Simulation summary

1. 2×1-reconstructed Si(100) slab with both atoms of every dimer singly Cl-terminated, surface Si atom (bonded to Cl and 2 Si, and to O of the adsorbate; 1.9 Å below the adsorbate-free surface's top heavy atom) beside reacted EtCOOH (inserted into a surface Si-Si bond), surface coverage 0.85 nm⁻²: HSE06 ΔSCF on r²SCAN+rVV10 geometries (remark: other products may be lower) Si 2p3/2 core-level binding energy (CLBE, from the surface's pre-adsorption vacuum level, aligned to one measured peak) 106.57 eV, Si 2p3/2 relative binding energy (substrate line set to zero) 1.50 eV
2. SiO2(101) (α-cristobalite, single SiOH: 4.9 nm⁻²), Si atom (in C5H13OSi; bonded to O and 2 C, and to O of the surface) of the adsorbed product of the step O-SiMe2(NMe2)* + iPrOH → O-SiMe2(OiPr)* + HNMe2 (earlier: SiMe2(NMe2)2 binds at O-H and loses NMe2 as HNMe2), surface coverage 0.61 nm⁻²: PBEsol ΔSCF on r²SCAN+rVV10 geometries (remark: its lab check passed, but had no case like this; the product may have lower forms) Si 2p3/2 core-level binding energy (CLBE, from the surface's pre-adsorption vacuum level, aligned to one measured peak) 107.46 eV, Si 2p3/2 relative binding energy (substrate line set to zero) -0.94 eV